r²SCAN on HSE06 geometries predicts that silicon-site chromium in zinc-blende Si0.5Ge0.5 (an ordered alloy, charge -1, spin 3/2, about C3v symmetry, nucleus: Si with 4 Ge at 2.40 Å, 7.85 Å from the atom with the most spin, mean of 6 alike) (remark: may be spin-contaminated; the isotropic part lacks core polarization) has an isotropic ²⁹Si hyperfine coupling a of 1.84 MHz and an axial ²⁹Si hyperfine coupling b (A∥ = a + 2b) of 0.33 MHz.